First-principles data

Within GGA-PBEsol, tetragonal CaIr2SiP (space group I4mm, no. 107) is found to have a bulk modulus B_0 of 164 GPa.